{"formula": "beta-platinum diiodide", "case": "(001) slab, 6.7 Å thick layer", "xc": "MACE-MPA-0+D3(BJ) (machine-learned potential)", "surface formation energy [J/m²]": 0.61}
{"formula": "Cd3Se2Te", "sg": "P3m1", "xc": "PET-OMat-S (machine-learned potential)", "E_form [eV per atom]": -0.56}
{"formula": "ZrTi7N4", "sg": "Amm2", "xc": "r²SCAN", "N(E) within ~0.4 eV of EF [states/eV per atom]": 0.474}
{"formula": "hafnium tetrachloride", "sg": "P2/c, No. 13", "xc": "PBE+D3(BJ)", "static dielectric constant": 5.6}